First-principles data

Within vdW-DF3-opt2, MoBr6 in R-3 (external pressure of 8 GPa) is found to have a volume of 22.9 Å³ per atom.

VTaSi2P2 in P4mm was studied in PBEsol, where its density of states within about 0.2 eV of the Fermi level equals 0.264 states/eV per atom, its shear modulus (Hill average) equals 108.4 GPa, its Young's modulus (Hill average) equals 271.6 GPa, its elastic constant C11 equals 341.9 GPa, its elastic constant C12 equals 110.6 GPa and its elastic constant C13 equals 77.68 GPa.

VRbOBr3Cl in P1 was studied in PBEsol, where its volume equals 27.5 Å³ per atom.

WPtBaO6 in P312 was studied in GW (G0W0 from HSE06), where its calculated band gap equals 3.86 eV.

Within vdW-DF2, HfAu3S4 in P-43m is found to have a volume of 30.8 Å³ per atom.

Within r²SCAN+D4, AgZnGaS3 in Cm (remark: doubtful) is found to have a hole mass (harmonic mean over directions) of 1.156 m_e.

Within optB88-vdW, Ga3AgBa in I4mm (ε_biax = +0.8% in the (001) plane) is found to have a volume of 24.2 Å³ per atom.

Within HISS, AlInBaGe2 in P3m1 is found to have a volume of 26.5 Å³ per atom.

SnInSb in P3m1 was studied in HSE06, where its lowest optical phonon at the zone centre (negative if imaginary) equals 71.60 cm⁻¹.

Within PBEsol, Ge3Si in Pmma (+3% biaxial strain in the (010) plane, other dimensions held) (remark: without LO-TO splitting) is found to have a highest zone-center phonon frequency of 371 cm⁻¹.

MoSr3O6 in C2/m was studied in PBEsol, where its shear modulus (Hill average) equals 34.78 GPa, its Young's modulus (Hill average) equals 94.54 GPa, its Poisson's ratio (Hill average) equals 0.359, its longitudinal speed of sound in a polycrystal equals 5.536 km/s and its transverse speed of sound in a polycrystal equals 2.596 km/s.

Within HSE06, ZrNiP in P63/mmc is found to have a formation energy of -1.30 eV per atom.

Within r²SCAN, D03 triiron silicide is found to have a net magnetic moment of 1.65 μB per atom. In the lab, Fe3Si (Fm-3m) shows a saturation moment per atom of 1.15 μB (D0_3, polycrystal, 300 K, MPMS magnetometry).

ordered In0.2Ga0.2Al0.6Sb in Imm2 was studied in HSE06 (remark: without LO-TO splitting), where its highest zone-center phonon frequency equals 337 cm⁻¹.

Within PET-MAD-S 1.6+D3(BJ) (machine-learned potential), ordered In0.5Al0.5Sb in P-4m2 (ε_biax = +0.8% in the (001) plane) (remark: without LO-TO splitting) is found to have a highest zone-center phonon frequency of 319 cm⁻¹.

Ir7Ni in Fm-3m was studied in r²SCAN, where its net magnetic moment equals 0.32 μB per atom.

ZnPd2CaSr in Imm2 was studied in r²SCAN, where its formation energy equals -0.65 eV per atom.

Within PET-OMat-S (machine-learned potential), Ag2BaGeSSe3 in P1 is found to have a shear modulus (Hill average) of 13.73 GPa, a Young's modulus (Hill average) of 35.88 GPa, a Poisson's ratio (Hill average) of 0.307, a longitudinal speed of sound in a polycrystal of 3.050 km/s, a transverse speed of sound in a polycrystal of 1.609 km/s and an elastic Debye temperature of 178.1 K.

GaCuNi2 in I4/mmm was studied in RPA@r²SCAN, where its formation energy equals -0.28 eV per atom.

Within PET-OMat-S (machine-learned potential), CaIn2PbI6 in R3 is found to have a bulk modulus of 15 GPa.

Within PBEsol, TaRhPt in Imm2 is found to have a formation energy of -0.62 eV per atom.

Ta3Mn3Ir3Al2Tl in Imm2 was studied in HSE06, where its calculated band gap equals 1.02 eV.

Within PET-OMAD-S (machine-learned potential), B2AsSb in R3m is found to have a volume of 15.7 Å³ per atom.

MgNaAsO4 in I-4 was studied in PBEsol, where its shear modulus (Hill average) equals 17.67 GPa, its Young's modulus (Hill average) equals 46.90 GPa, its elastic constant C11 equals 75.74 GPa, its elastic constant C12 equals 32.97 GPa and its elastic constant C13 equals 36.43 GPa.

Within r²SCAN, ordered In0.4Al0.6As0.6P0.4 in R3m (external pressure of 1.5 GPa) is found to have a volume of 23.5 Å³ per atom.

Within HSE06, BaAg2SnS2Se2 in C2 is found to have a formation energy of -0.88 eV per atom.

CuHf in Cmme was studied in r²SCAN, where its lattice constant a equals 4.601 Å, its lattice constant b equals 4.609 Å, its lattice constant c equals 6.293 Å, its density equals 12.05 g/cm³, its mean distance to the nearest neighbour equals 2.685 Å and its mean distance from Cu to its 9 nearest neighbours equals 2.697 Å.

Pd6MgCa in P4/mmm was studied in PBEsol, where its formation energy equals -0.46 eV per atom.

TaP in Pnma was studied in GAM (remark: doubtful: it relaxed to a cell whose proportions differ from the given one's by over 8%), where its density of states within about 0.2 eV of the Fermi level equals 0.270 states/eV per atom.

GaCd2CuS4 in I-4 was studied in r²SCAN (remark: doubtful: two programs disagree under PBEsol), where its volume equals 21.7 Å³ per atom.

V4C in I41/amd was studied in PET-OMAD-S (machine-learned potential), where its shear modulus (Hill average) equals 93.55 GPa, its Young's modulus (Hill average) equals 247.1 GPa, its elastic constant C11 equals 405.4 GPa, its elastic constant C12 equals 163.7 GPa, its elastic constant C13 equals 134.3 GPa and its elastic constant C33 equals 396.2 GPa.

Within r²SCAN, MoVGe4 in C2/m is found to have a volume of 14.8 Å³ per atom.